{"formula": "Ni substituting for Al at the asymmetric 35.4° grain boundary (1 -4 1)/(-11 -4 5) (Σ27) in CsCl-type NiAl", "case": "lowest arrangement found, 3.83 antisite atoms per nm²", "xc": "PBEsol", "remark": "not checked against measurements", "avg. segregation energy per anti-site atom (ref. substitutional site in bulk NiAl, negative = attractive) [eV]": -0.60}